First-principles data

r2SCAN run on LaSiGeNbO8 (I-4m2) finished: calculated VBM–CBM gap = 2.83 eV
PBE+D3(BJ) run on PbBaH6 (R-3m), (11-20) facet, 3.6 Å thick film finished: ionisation energy = 4.50 eV
PBE run on SnBa (Cmcm), (001) facet, 9.5 Å thick film finished: specific surface energy = 0.51 J m-2
PBEsol run on SnTiSe4 (P2/m), two-dimensional (2D) nanosheet, 1-layer slab finished: density of states within about 0.2 eV of the Fermi energy = 0.215 states/eV per atom
PBEsol run on ordered In0.5Al0.5P (Pmc21), (110) facet, 10.4 Å thick film finished: specific surface energy = 0.71 J m-2
PBE run on beta-Si3N4 (P63/m), Se substituting for N (site 1 of 2), 1 in 16 (remark: doubtful) finished: calculated largest eigenvalue gap in the neighborhood of the Fermi level = 1.313 eV; vs experiment: undoped Si3N4 (amorphous): band gap 5.0 eV (approximate value)
MACE-MPA-0+D3(BJ) (machine-learned potential) run on ordered Sn0.25Ge0.5Si0.25O2 (Pmmm) finished: incompressibility = 219 GPa
PBE run on AuMg3 (P63/mmc), Ga_Au center, substituted fraction x = 1/8 finished: density of states within about 0.4 eV of the Fermi energy = 0.282 states/eV per atom
SevenNet-0 (machine-learned potential) run on ordered GaAs0.75P0.25 (P-43m), neutral As_P center, 32-atom simulation cell, with respect to the elemental phases finished: formation enthalpy = 0.20 eV
HSE06 run on Cd6S3Se2Te (P3m1), neutral Se_S center (site 2 of 3), 36-atom simulation cell finished: calculated largest eigenvalue gap in the neighborhood of the Fermi level = 0.711 eV, calculated energy of the lowest unoccupied state relative to the highest occupied state = 0.711 eV
PBEsol run on ordered Hf0.5Ti0.5Si2 (F222), (110) facet, 4.2 Å thick film finished: specific surface energy = 2.13 J m-2
PBEsol run on ordered GaAl0.5In0.5O3 (R3), neutral Va_Ga center (site 2 of 2), 40-atom simulation cell finished: calculated largest eigenvalue gap in the neighborhood of the Fermi level = 2.521 eV, calculated energy of the lowest unoccupied state relative to the highest occupied state = 0.000 eV